{"compound": "(11-20)-oriented Zr2W2C3 surface", "space_group": "R-3m", "system": "d_slab = 6.3 Å", "method": "HSE12s", "remark": "doubtful: it includes the strain energy of another functional's geometry", "surface energy γ [J m-2]": 3.33}